compound, space group, system, method, result
GaSe, P-6m2, -, DD-r²SCANH with spin-orbit coupling, excess of the least direct gap over the band gap by DD-r2SCANH 0.00 eV
Sr7Mn4O15, I4/mmm, -, r²SCAN+U, density 5.49 g/cm³; energy above competing phases 29 meV/atom
ordered Mg0.875Zn0.125O, Fm-3m, (110)-oriented surface, r²SCAN, surface energy 2.37 J/m2
BiRhTe, P213, "temperature: 600, bands: hse06, carriers: electrons, doping: 19", r²SCAN's bands fitted to HSE06's (with spin-orbit coupling), "band gap of the bands used, in HSE06 with spin-orbit coupling 0.27 eV"
NaAlBiSb3, Pnma, -, r²SCAN+rVV10, shear modulus 15 GPa; Young's modulus 38 GPa
Zr3Ta2O11, C2, -, HSE, calculated band gap 4.36 eV
ZrAg2, I4/mmm, -, r²SCAN, net magnetic moment 0.00 μB/atom
Rb2In2TeS3, Fmm2, -, r²SCAN+rVV10, formation energy -1.06 eV/atom